Computed values

crystal	case	method	d_avg(Cr–C) [Å]	shortest intermolecular O···H distance [Å]	shortest intermolecular C···H distance [Å]	shortest intermolecular H···H distance [Å]
solid Cr(C11H10)(CO)3 (C11H10 has SMILES C1=CC2CC1c1ccccc12)	molecular crystal, space group Pna21, 4 formula units per primitive cell	rev-vdW-DF2	2.096	2.36	2.73	2.29